PBEsol+DMFT gives the (100) surface plane of WRu4Al3 in I4/mmm (d_slab = 6.4 Å) a largest long-lived d-shell local moment in the paramagnetic state of 0.112 μ_B, a largest instantaneous d-shell magnetic moment of 1.482 μ_B and a mass enhancement factor of 1.122.

rev-vdW-DF2 gives H on the O site (H_O) in CaO (substituted fraction x = 1/27) (remark: doubtful: it includes the strain energy of another functional's geometry) a substitution energy E_sub of 6.45 eV.

DFT (PBEsol) predicts that a neutral Mg-on-Ag antisite (Mg_Ag) (site 3 of 3) in MgAg3 in C2/m (32-atom supercell, Ag-rich conditions) has a defect formation energy of 0.63 eV.

DFT (r2SCAN) gives the (010) surface of LaInO3 in P21/m (8.2 Å film) an E_vac − E_CBM of 2.40 eV.

PBEsol+SOC gives the (001) surface plane of Ti4VN4 in I4/m (d_slab = 6.3 Å) a DOS within ~0.2 eV of E_F of 0.546 states/eV per atom, a max. atomic spin moment m_s of 0.973 μ_B and a max. abs. orbital moment on a single atom of 0.011 μ_B.

DFT (PBEsol) gives the (100) surface plane of IrNi4 in I4/m (d_slab = 8.4 Å) an electron work function of 4.98 eV.

r²SCAN+SOC gives LaIrRhSnP in P4/nmm a formation energy per atom of -0.96 eV atom⁻¹.

HISS predicts that a neutral Pt-on-Pd antisite (Pt_Pd) (site 2 of 2) in PtPd3Te8 in C2/m (36-atom simulation cell) has a DOS within ~0.4 eV of E_F of 0.327 states/eV per atom.

DFT (r2SCAN) gives O on the Se site (O_Se) in 2H-TaSe2 in P6_3/mmc (substituted fraction x = 1/16) (remark: doubtful: the cells may differ in a second way, such as a distortion that only some of them made, so their differences needn't come from the stated change) a DOS within ~0.4 eV of E_F of 0.573 states/eV per atom.

HISS gives the (11-20) surface plane of Zr3N4 in R-3m (d_slab = 6.8 Å) a computed direct gap E_g,dir of 2.633 eV. In the lab, bulk Zr3N4 (cubic Th3P4 type, I-43d) shows a band gap of 1.6 eV (direct; spectroscopy combined with theory, soft X-ray spectroscopy).

r²SCAN+rVV10 gives the (110) surface plane of SrCa2Zn3 in P4/mmm (d_slab = 10.4 Å) an electron work function of 3.08 eV.

DFT (PBEsol) predicts that the (100) surface of Pd5Ni7 in C2/m (17.5 Å film) has a DOS within ~0.2 eV of E_F of 1.690 states/eV per atom, a spin polarisation of the electronic states near the Fermi level of -78.98 % and a max. atomic spin moment m_s of 0.850 μ_B.

vdW-DF2 predicts that a neutral O vacancy defect (Vac_O) (3-fold site) in La2ScPdO6 in C2/m (30-atom simulation cell) (remark: doubtful: the average over energy may be far from the value at the Fermi level itself, and can even change the other way) has a DOS within ~0.4 eV of E_F of 0.179 states/eV per atom.

DFT (r2SCAN) gives Ac in Fm-3m a computed electronic band gap of 0.00 eV.

hybrid DFT (HSE06) predicts that the (100) surface plane of ordered Rb0.5Li0.5Br in Immm (d_slab = 10.7 Å) has an E_vac − E_CBM of 1.65 eV.

DFT (PBEsol) predicts that Cd substituting for Ag in Ag2HgSnS2Te2 in Fmm2 (1 in 8) has a substitution energy E_sub of -0.41 eV.

DFT (r2SCAN) predicts that Ag on the Ni site (Ag_Ni) (site 1 of 2) in Hf2TiPd2Ni2Sb4 in P1 (substituted fraction x = 1/6) has a length of lattice vector a of 4.128 angstrom, a lattice parameter b of 6.748 angstrom, a c of 7.700 angstrom, an average bond length at the dopant site (9 nearest neighbors) of 2.810 angstrom and a per-atom volume change ΔV/V_0 of 1.820 %.

DFT (PBEsol) gives HgIn4P4S in R3m a bulk modulus B_0 of 65 GPa.

r²SCAN+rVV10 gives the (100) surface plane of ordered In0.5Al0.5Se in C2/c (d_slab = 12.0 Å) an E_vac − E_CBM of 5.26 eV.

DFT (PBEsol) predicts that a (100) film of Fe3Pt (about 7 Å thick, with Mo for the outermost Fe) has a mean nearest-neighbour distance of 2.527 angstrom, a thickness d from the bottommost to the topmost atom of 5.679 angstrom and a nearest-neighbour distance from a substitution site to the rest of the slab of 2.433 angstrom.

DFT (PBEsol) gives the (11-20) surface plane of FeCo3Pd2 in P3m1 (d_slab = 7.8 Å) an electron work function of 4.61 eV.

hybrid DFT (HSE06) predicts that the (010) surface plane of FePt3Ga in C2/c (d_slab = 7.2 Å) has a max. atomic spin moment m_s of 3.533 μ_B.

HSEsol predicts that ScRh4In3 in C2/m has a computed electronic band gap of 0.00 eV.

mBEEF gives the (110) surface of Hf2MoRu in P4/mmm (6.8 Å film) a DOS within ~0.2 eV of E_F of 1.260 states/eV per atom.

PBEsol+DMFT predicts that In substituting for Zr (site 1 of 2) in HfZr2TiSe8 in P3m1 (1 in 8) has a largest long-lived d-shell local moment in the paramagnetic state of 0.000 μ_B and a largest instantaneous d-shell magnetic moment of 1.442 μ_B.

DFT (r2SCAN) gives a neutral Cs vacancy defect (Vac_Cs) in CsH2N in P1 (pure-element reservoirs, 52-atom supercell) a defect formation energy of 2.78 eV.

SevenNet-l3i5 (machine-learned potential) gives Sr2PdNiAs4 in Amm2 a Hill-averaged shear modulus G_H of 19.11 GPa, a Hill Young's modulus E_H of 52.56 GPa, a Hill-averaged Poisson ratio of 0.376, a polycrystalline longitudinal elastic wave velocity v_l of 3.921 km/s, a polycrystalline shear wave velocity of 1.750 km/s and a θ_D from the mean sound velocity of 212.1 K.

r²SCAN+SOC gives a neutral Zn-on-Au antisite (Zn_Au) (site 2 of 3) in Ba2Au4ZnGe3 in P-4m2 (pure-element reservoirs, 30-atom supercell) (remark: doubtful: it includes the strain energy of another functional's geometry) a defect formation energy of 0.18 eV.

r²SCAN+rVV10 predicts that a neutral C vacancy defect (Va_C) (next to 3 Hf and 3 V) in Hf5VC2N4 in P3m1 (48-atom simulation cell) has a total spin magnetic moment of the cell of 0.088 μ_B and a max. atomic spin moment m_s of 1.446 μ_B.

hybrid DFT (HSE06) gives a neutral Ir-on-Rh antisite (Ir_Rh) in Ir3Rh in P4/mmm (32-atom supercell, Ir-rich conditions) (remark: doubtful: it includes the strain energy of another functional's geometry) a defect formation energy of -0.08 eV.

BEEF-vdW gives Sb5Se5S2 in C2/m a DOS within ~0.4 eV of E_F of 0.307 states/eV per atom.

rev-vdW-DF2 gives a neutral S vacancy (site 6 of 10) in NbW4S10 in Cm (30-atom cell, from the pure elements) (remark: doubtful: it includes the strain energy of another functional's geometry) a defect formation energy of 3.38 eV.